When Mg10Si3O14(OH)4 [Pnn2] is calculated with r2SCAN+D3, the ΔEf is -2.75 eV per atom. In experiments on Mg10Si3O14(OH)4 (superhydrous B, Pnnm), the formation enthalpy is -9328 kJ/mol (298 K, drop-solution calorimetry). When W5B21 [#176] is calculated with BEEF-vdW, the ΔEf is -0.22 eV per atom. When La2O2(SO4) [C2/c] is calculated with HSEsol, the ΔEf is -2.93 eV per atom. When cassiterite (tin dioxide) is calculated with LAK, the ΔEf is -1.85 eV per atom. In the lab, it shows a formation enthalpy of -581 kJ/mol, or -2.01 eV/atom (tetragonal, 293 K). When vysotskite (PdS) [P42/m] is calculated with DFT (r2SCAN), the ΔEf is -0.47 eV per atom. Experiment gives it a formation enthalpy of -75 kJ/mol. We ran PET-OMATPES (a learned potential that was trained on r2SCAN), at its own relaxed structure and not DFT's on γ′-trinickel aluminide [#221] and found that its ΔEf is -0.42 eV per atom. In the lab, it shows a formation enthalpy of -153 kJ/mol (298 K, Knudsen effusion mass spectrometry). We ran vdW-DF2 on half-Heusler TiCoSn and found that its ΔEf is -0.22 eV per atom. We ran BLYP on chalcopyrite silver gallium telluride and found that its ΔEf is -0.35 eV per atom. In experiments on AgGaTe2 (I-42d), the formation enthalpy is -140.2 kJ/mol, or -0.3633 eV/atom. We ran RPBE on rock salt vanadium monoxide [#225] and found that its ΔEf is -1.53 eV per atom. As measured, it has a formation enthalpy of -431.8 kJ/mol, or -2.238 eV/atom (face-centred cubic, 298 K). When akimotoite (magnesium metasilicate) [#148] is calculated with DFT (r2SCAN), the ΔEf is -2.96 eV per atom. In experiments on it, the formation enthalpy is -1509 kJ/mol (akimotoite, 298 K). When 1T-chromium ditelluride is calculated with vdW-DF-cx, the ΔEf is -0.17 eV per atom. When 2H-tin disulfide is calculated with HSE06, corrected for spin-orbit coupling, the ΔEf is -0.43 eV per atom. When SnS2 (P-3m1) is measured, the formation enthalpy is -0.5303 eV/atom (298 K). When scheelite-type BaMoO4 [I41/a] is calculated with PBE+D3, the ΔEf is -2.60 eV per atom. Measurements on it find a formation enthalpy of -1507.5 kJ/mol (298 K). When CdI2-type magnesium iodide (geometry from r2SCAN plus rVV10 nonlocal correlation) is calculated with RPA, the ΔEf is -1.29 eV per atom. Experimentally, MgI2 (P-3m1) has a formation enthalpy of -86 kcal/mol, or -1.24 eV/atom (298 K). When NaAsS2 [#14] is calculated with HSEsol, the ΔEf is -0.67 eV per atom. We ran RPBE on Ta4AlC3 [P63/mmc] and found that its ΔEf is -0.48 eV per atom.